Simulation summary

With PBEsol on HSE06 geometries, we obtain for In on P's site in zinc-blende InP (F-43m) (charge +1, spin 3/2, about Td symmetry, nucleus: In with 3 P at 2.54 Å and 1 In at 2.84 Å, 2.84 Å from the atom with the most spin, mean of 4 alike) a ∫(ρ↑ − ρ↓) dV over the atom's Voronoi cell of 0.196 electrons. With ωB97M-V/SMD//B3LYP-D4, we obtain for the aqueous cleavage of the Si-N bond of Si(NH2)(OH)2-NHSiH3 (a cluster model of silicon nitride) by HF with H3PO4 (3 further explicit waters, etchant at 1 mol/L, its parts already together, associative path) (remark: this method missed its lab check; probably overstates the barrier, as another protonated group would leave first; ωB97M-V's Si-N barriers are far below those from measured etch rates) a Gibbs energy of activation at 25 °C taken as the largest increase from the reactants or any preceding minimum of 55.7 kJ/mol and a log10 of the per-bond transition state theory rate in s⁻¹ at 25 °C with 1 M preformed etchant complex of 3.0. Calculations on one Ta atom on free-standing pristine monolayer h-BN, at 6% biaxial tension with rev-vdW-DF2 on r2SCAN+rVV10 geometries (remark: not checked against measurements; assumes that the spin changes freely) yield a ΔE‡ for passage through the sheet, relative to the landing site of 1.90 eV. With r²SCAN, we obtain for Mg on Ga's site with added H near the interface of amorphous Al2O3 on β-Ga2O3(-201) (2.2 Å into the β-Ga2O3 from interface 1) (remark: one site in one model; its depth differs with its charge; not checked against measurements) a passivation reaction energy (negative if exothermic) exchanging atoms with H2 molecules (Fermi level at mid-gap of β-Ga2O3) of -1.25 eV. With BEEF-vdW on rev-vdW-DF2 geometries, we obtain for an ordered monolayer of the phosphonic acid C12H24F3O3P (R-PO(OH)2 → RPO3H* + H*, R = 12,12,12-trifluorododecyl, H* on a surface anion) on bare anatase TiO2(101) (3.45 molecules per nm², 2 per cell) (remark: not checked against measurements) a ΔE_rxn per molecule (vs uncoated surface + gas, negative if favourable) of -2.42 eV. Calculations on the reactant complex (RC) for the ligand-exchange reaction RuF₅ + Al(CH₃)₂Cl → RuClF₄ + Al(CH₃)₂F in the gas phase (quartet) with ωB97X-D3(BJ) yield an Al-F bond distance (bond that forms during the reaction) of 1.73 Å and a bond order (Mayer) of the Al–F bond formed on going from reactants to products of 0.72. With HISS, we obtain for the point defect Ag_Si in zinc-blende Si₀.₅Ge₀.₅ (F4̄3m, cubic) (an ordered alloy, net spin 2 μB at charge -1 and 1 μB at charge -2) (remark: the spin is unsure; such values missed their lab check) a vertical photoluminescence energy for electron capture at charge -1 of 0.16 eV, an E_opt (vertical), electron photoionization to the conduction band from charge -2 of 0.41 eV, a vertical optical emission energy, defect to valence band, charge -2 before capture of 0.94 eV and a vertical optical ionization energy, hole to the valence band, initial charge state -1 of 1.19 eV. With HSE06, we obtain for Au on Si's site next to interstitial Mn in diamond cubic Si (Fd-3m) (charge 0, spin 2, about Cs symmetry, nucleus: Si with 4 Si at 2.32 to 2.43 Å and 1 Mn at 2.50 Å, 2.5 Å from the atom with the most spin) (remark: sensitive to the k-mesh; the isotropic part lacks core polarization) an eigenvalue of A(²⁹Si) closest to zero of 3.07 MHz, an intermediate-magnitude principal value of the ²⁹Si hyperfine tensor of 3.31 MHz and a ²⁹Si A-tensor eigenvalue of greatest magnitude of 6.95 MHz. Calculations on an H atom (neighbours Zn at 1.68 Å (which has 3 O), In at 2.04 Å (5 O); nearest O at 2.72 and 2.87 Å) at an O vacancy holding one H (charge 0; as H on metal; the missing O was bonded to 2 In and 1 Zn; nearest metals Zn at 1.9 Å, In at 2.1 Å, In at 2.9 Å, In at 3.2 Å and In at 3.4 Å) in amorphous InZnO_x (In/Zn = 1/1) with r²SCAN (remark: not checked against measurements; a learned potential made the glass; it may ionize in a larger cell; this form is never the stable one in HSE06) yield an isotropic hyperfine constant A_iso of ¹H of 55.8 MHz, a ¹H hyperfine coupling tensor principal component (smallest in magnitude) of 52.8 MHz, a principal value of A(¹H) with the second-largest magnitude of 53.0 MHz and an A_max(¹H) (hyperfine principal value of largest magnitude) of 61.5 MHz. With r²SCAN, we obtain for a Ga atom (bonded to 4 O; 2.40 Å from the defect) at an O vacancy holding two H (charge +2; as one H on metal and a hydroxyl; the missing O was bonded to 2 Ga and 1 Zn; nearest metals Ga at 1.7 Å, Ga at 1.9 Å, Zn at 2.3 Å, Zn at 2.7 Å and Ga at 3.4 Å) in amorphous GaZnO_x (Ga/Zn = 1/1) (remark: such values missed their lab check; a learned potential made the glass) a ⁷¹Ga C_Q of 17.0 MHz and a η_Q of 0.55. With HSE06 + transition-state theory with a kT/h prefactor, we obtain for Al₂O₃/Al₀.₂₅Ga₀.₇₅N(0001) interface with a nearby nitrogen vacancy (0.9 Å into the Al0.25Ga0.75N from interface 2, the N face, (000-1), of Al0.25Ga0.75N against Al2O3, total charge +2, reaction: H in the N vacancy → the vacancy + H on a nearby anion) (remark: one path at one site in one model; the products have a lower arrangement; not checked against measurements) a common logarithm of the zero-point-corrected back-reaction rate in s⁻¹ at 125 °C of 10.3 and a common logarithm of the zero-point-corrected back-reaction rate in s⁻¹ at 400 °C of 11.6. Calculations on a V_O–H complex near the a-HfO₂/1L-MoS₂ interface (1.1 Å into the amorphous HfO2 from interface 1) with TASK (remark: one site in one model; one charge is only metastable; the passivant doesn't stay bonded at the defect; includes a wider rearrangement of the stack; a broken-symmetry spin state; the same calculation in HSE06 missed its lab check) yield an ε(+1/0) − E_VBM (monolayer MoS₂) of 2.89 eV.